Computed values

Crystal, Case, Method, "dTS(C-H), breaking bond [Å]", "Transition-state imaginary-mode wavenumber with immobile slab atoms, sign dropped [cm^-1]", net charge on the adsorbate at the saddle point (Bader partitioning) [e], ZPE difference between transition state and initial state [eV]
reaction Ru(C2H5)Cp(CO)2* → Ru(cyclo[CCHCHCHCH])(C2H5)(CO)2* + H* on Ru(10-15) precovered with 8.9 NH per nm², slab cell with a surface area of 1.69 nm², rev-vdW-DF2, 1.49, 844, -0.83, -0.22